With optB88-vdW//rev-vdW-DF2, we obtain for the surface reaction IrH(CO)3(ads) + H(ads) → Ir(CO)3(ads) + H2(ads) on Ir(111) (remark: the same calculation in rev-vdW-DF2 missed its lab check; a lower path, on which other bonds change too, may exist) an ETS − EIS, with the reactants adsorbed separately as the initial state of 0.90 eV.
With rev-vdW-DF2, we obtain for the reaction tmm* + O* → CH2C(CH)CH2* + OH* on Ru(10-11) (tmm: trimethylenemethane) (remark: this method missed its lab check) an ETS − EIS, with the reactants adsorbed separately as the initial state of 1.45 eV.
Calculations on the surface reaction Si2H6(ads) + F(ads) → SiH3SiH2(ads) + HF(ads) on Mo(111) with optB88-vdW//rev-vdW-DF2 (remark: the same calculation in rev-vdW-DF2 missed its lab check; the path may rise further; only an estimate, as no saddle converged; further bonds break past the saddle; the top lies below the separated reactants or products) yield an ETS − EIS, with the reactants adsorbed separately as the initial state of 0.13 eV.
With r2SCAN+rVV10//rev-vdW-DF2, we obtain for the surface reaction CH2CHC(ads) + O(ads) → CHCHC(ads) + OH(ads) on Rh(111) (remark: the same calculation in rev-vdW-DF2 missed its lab check; the slab's lower magnetic state isn't used) an ETS − EIS, with the reactants adsorbed separately as the initial state of 1.41 eV.